According to HSE06, tin ditelluride (SnTe2) (space group P63mc, no. 186) (-2% equibiaxial strain in (0001)) has a calculated E_g of 0.00 eV.
According to HSE06, YAuO3 (space group R-3c, no. 167) has a calculated E_g of 0.00 eV.
According to r2SCAN, GaAl4As4Sb (space group I-4m2, no. 119) has a calculated E_g of 1.28 eV.
According to SCAN, Ge2S3Te (space group P3m1, no. 156) (constrained to the Sn2S3Te lattice) has a calculated E_g of 0.00 eV.
At the AM05 level, In2Ga3P5 (space group Imm2) shows a calculated E_g of 1.06 eV. In the lab, Ga0.6In0.4P (alloy, F-43m) shows a band gap of 1.85 eV (approximate; 30-35 nm film made by In ion implantation of GaP(111) and annealing).
According to vdW-DF-cx, silica (SiO2) (space group I41/amd, no. 141) has a calculated E_g of 5.37 eV. When SiO2 (phase not stated) is measured, the band gap is 8.95 eV.
At the r2SCAN level, arsenic monosulfide (AsS) (space group C2/c, no. 15) shows a calculated E_g of 1.88 eV. When AsS (α-realgar, P21/c) is measured, the band gap is 2.4 eV.
According to LC-ωPBE, Sr3AsClBr2 (space group P4/mmm, no. 123) (-1% equibiaxial strain in (001)) has a calculated E_g of 7.06 eV.
At the HISS level, YRu2Cd3 (space group P6/mmm, no. 191) (at 5 GPa) shows a calculated E_g of 0.00 eV.
According to PBEsol+D3, HgSnBi2 (space group Fm-3m, no. 225) has a calculated E_g of 0.00 eV.
At the HSE06 level, LuHfN2 (space group R-3m) shows a calculated E_g of 0.00 eV.
At the HSE06 level, Ti8Si2C3N (space group Cm, no. 8) shows a calculated E_g of 0.00 eV.
At the HSE06 level, FeIn2SnO6 (space group R-3) (spins alternating (10-11) planes) shows a calculated E_g of 0.00 eV.
According to HSE06, Mg2ZrTiO6 (space group R3) (+2% biaxial strain in the (11-20) plane) has a calculated E_g of 5.22 eV.
According to SCAN+rVV10, CrSeS (space group P3m1, no. 156) has a calculated E_g of 0.00 eV.
According to HSE06, BaSr2Ti3O9 (space group P-3m1) (+1.6% uniaxial strain along [11-20]) has a calculated E_g of 3.19 eV.